compound & symmetry & method & remark & energy of mixing from Cd4SSe2Te and Zn4SSe2Te in the Amm2 structure [meV/atom] \\
\hline
orthorhombic Zn₂Cd₂SSe₂Te & Amm2, No. 38 & PBEsol+D3(BJ) & doubtful: it includes the strain energy of another functional's geometry & 13.57 \\